{"formula": "BaCuZnP2", "sg": "C2/m", "xc": "r2SCAN", "unscreened plasma energy of free electrons [eV]": 2.57, "least unscreened plasma energy over polarisations [eV]": 0.94, "lowest plasmon [eV]": 12.83, "sunlight absorbed by an opaque piece [%]": 66, "daylight through a 10 nm film [%]": 52, "width of hyperbolic range [eV]": 0.42}
{"formula": "YNi4Sn", "sg": "F-43m", "xc": "r2SCAN", "unscreened plasma energy of free electrons [eV]": 3.02, "lowest plasmon [eV]": 14.45, "sunlight absorbed by an opaque piece [%]": 42, "daylight through a 10 nm film [%]": 21, "mean interband ε2 from 800 to 2500 nm": 39}
{"formula": "Sr3Ni2Ga9", "sg": "Immm", "xc": "r2SCAN", "unscreened plasma energy of free electrons [eV]": 3.63, "least unscreened plasma energy over polarisations [eV]": 2.65, "lowest plasmon [eV]": 13.04, "plasmonic quality −ε1/ε2 at 633 nm": 0.03, "sunlight absorbed by an opaque piece [%]": 40, "daylight through a 10 nm film [%]": 22}
{"formula": "Sc5HfGa6", "sg": "Immm", "xc": "r2SCAN", "unscreened plasma energy of free electrons [eV]": 3.64, "least unscreened plasma energy over polarisations [eV]": 3.46, "lowest plasmon [eV]": 14.63, "plasmonic quality −ε1/ε2 at 633 nm": 0.09, "sunlight absorbed by an opaque piece [%]": 41, "daylight through a 10 nm film [%]": 19}